DFT results

crystal; symmetry; system; theory; remark; result
Zr4Ag3; No. 139; (100) surface, 5.0 Å film; HSE06; -; density of states within about 0.2 eV of the Fermi energy 0.966 states/eV per atom
Cu3In; No. 194; -; PBEsol+D3(BJ); -; density of states within about 0.2 eV of the Fermi energy 0.322 states/eV per atom
Mg7In2Ga2; No. 12; (100) surface, 10.3 Å film; HSE06; doubtful; density of states within about 0.2 eV of the Fermi energy 0.357 states/eV per atom
ordered Hf0.5Ti1.5Ga; No. 26; (010) surface, 8.3 Å film; HSE06; -; density of states within about 0.2 eV of the Fermi energy 0.929 states/eV per atom
Ca2Zn3Al; Cm; (010) surface, 6.7 Å film; SOGGA; -; density of states within about 0.2 eV of the Fermi energy 0.677 states/eV per atom
Ru3PtAl4; No. 166; -; r2SCAN+SOC; -; density of states within about 0.2 eV of the Fermi energy 0.317 states/eV per atom
SrCa2Mg2Ga2; No. 166; (11-20) surface, 9.7 Å film; PBEsol; -; density of states within about 0.2 eV of the Fermi energy 0.604 states/eV per atom
CoNi5; No. 187; (11-20) surface, 4.9 Å film; HSE06; doubtful: the run may have ended in a false, metastable or unconverged electronic or spin state; "density of states within about 0.2 eV of the Fermi energy 0.245 states/eV per atom; spin polarisation near the Fermi level -0.19 %; maximum local spin moment 2.173 Bohr magnetons"